{"compound": "kesterite Cu2ZnSnS4", "method": "PBEsol+D3(BJ)", "remark": "doubtful", "calculated largest Eg near the Fermi energy [eV]": 0.317}
{"compound": "rhombohedral AgAl(11-20) surface", "space_group": "R-3m, #166", "system": "8.9 Å slab", "method": "MACE-MPA-0 (machine-learned potential)", "E_surf [J m-2]": 0.9}
{"compound": "Al2PAs", "space_group": "R3m", "system": "under -1.2% of biaxial strain in the (0001) plane ({111} on the underlying cubic axes)", "method": "DFT-LDA", "calculated largest Eg near the Fermi energy [eV]": 1.297, "calculated gap between the highest occupied and lowest unoccupied levels [eV]": 1.297}
{"compound": "rhombohedral GaGeTe", "space_group": "R-3m, #166", "method": "HSE06 hybrid DFT", "calculated direct band gap [eV]": 0.668}